Calculated properties

crystal, space group, theory, result
TlIr(SO4)2, P-3, r2SCAN, mn* parallel to the (001) plane 6.9 m0; c-axis electron effective mass 11 m0
Mg2SnGeP4, "I-4, No. 82", r2SCAN, mn* parallel to the (001) plane 0.63 m0; c-axis electron effective mass 0.47 m0
FrAgCl2, "Cmcm, No. 63", r2SCAN+rVV10, effective electron mass in the a direction 0.33 m0; effective mass of electrons along the crystallographic b axis 0.34 m0; c-axis electron effective mass 0.38 m0
Fr2Cu3SnF12, "R-3m, No. 166", r2SCAN, mn* parallel to the (001) plane 2.5 m0
La(SeO4)Cl, "C2/m, No. 12", r2SCAN, effective mass of electrons along the crystallographic b axis 1.1 m0; electron effective mass along an axis tilted 13 degrees from [10−1] 1.9 m0; electron effective mass along an axis tilted 10 degrees from [101] 12 m0
C13H15F3N2OS, "P21, No. 4", r2SCAN+rVV10, effective mass of electrons along the crystallographic b axis 16 m0; conduction-band effective mass at 17° from the normal to the (001) plane 32 m0
Li2CoCrS4, "C2/m, No. 12", r2SCAN, effective mass of electrons along the crystallographic b axis 0.54 m0; conduction-band effective mass at 4° from the normal to the (001) plane 0.75 m0; conduction-band effective mass at 4° from the a axis 2.0 m0
RbTlMgCl4, "P21/m, No. 11", r2SCAN+rVV10, conduction-band effective mass at 5° from the a axis 0.57 m0; effective mass of electrons along the crystallographic b axis 0.58 m0; conduction-band effective mass at 5° from the normal to the (001) plane 3.7 m0
manganese chromite, "Pnma, No. 62", r2SCAN+U, effective mass of electrons along the crystallographic b axis 1.6 m0; effective electron mass in the a direction 2.5 m0; c-axis electron effective mass 7.3 m0
SrCa3Mg4Si8O24, "P2, No. 3", r2SCAN, me* at 17° from the (100) plane normal 0.42 m0; effective mass of electrons along the crystallographic b axis 0.47 m0; conduction-band effective mass at 17° from the c axis 0.48 m0
YMnF5, "C2/c, No. 15", r2SCAN+U, effective mass of electrons along the crystallographic b axis 0.62 m0; c-axis electron effective mass 0.63 m0; effective electron mass along a* 0.70 m0
Tl3MnBr6, "P-1, No. 2", r2SCAN+U+rVV10, effective electron mass along a direction 5° from [010] 0.77 m0; conduction-band effective mass at 7° from the a axis 1.4 m0; conduction-band effective mass at 6° from the normal to the (001) plane 3.0 m0
Cs7Cd3Br13, "I4/mcm, No. 140", r2SCAN+rVV10, mn* parallel to the (001) plane 0.50 m0; c-axis electron effective mass 0.43 m0
GaTiVO6, "P42nm, No. 102", r2SCAN, mn* parallel to the (001) plane 4.3 m0; c-axis electron effective mass 1.6 m0
C11H16ClNO3, P-1, r2SCAN+rVV10, conduction-band effective mass at 2° from the a axis 11 m0
C14H15N3O3, "P-1, No. 2", r2SCAN+rVV10, electron effective mass along an axis tilted 10 degrees from [101] 0.87 m0; conduction-band effective mass 10° off the ac-plane normal 3.6 m0; electron effective mass along an axis tilted 12 degrees from [10−1] 11 m0
lizardite (Mg3Si2O5(OH)4), "P31m, No. 157", r2SCAN+rVV10, mn* parallel to the (001) plane 0.49 m0; c-axis electron effective mass 0.60 m0
LiBeH3, "P-1, No. 2", r2SCAN, conduction-band effective mass at 5° from the a axis 0.41 m0; conduction-band effective mass 6° off the ac-plane normal 1.3 m0; conduction-band effective mass at 9° from the c axis 5.9 m0
Rb2KAgO2, "Pnnm, No. 58", r2SCAN+rVV10, effective electron mass in the a direction 0.71 m0; effective mass of electrons along the crystallographic b axis 0.73 m0; c-axis electron effective mass 0.84 m0
Cs2MoSe4, Pnma, r2SCAN+rVV10, effective mass of electrons along the crystallographic b axis 0.91 m0; effective electron mass in the a direction 1.5 m0; c-axis electron effective mass 1.7 m0
LuSI, Pmmn, r2SCAN+rVV10, effective electron mass in the a direction 0.35 m0; effective mass of electrons along the crystallographic b axis 1.2 m0; c-axis electron effective mass 2.0 m0
KCr3Te3, "P63/m, No. 176", r2SCAN, mn* parallel to the (001) plane 2.6 m0; c-axis electron effective mass 0.38 m0
UNpCl6, R-3, r2SCAN+U, mn* parallel to the (001) plane 30 m0; c-axis electron effective mass 21 m0
MgBe2As2, "P-3m1, No. 164", r2SCAN, mn* parallel to the (001) plane 0.37 m0; c-axis electron effective mass 0.24 m0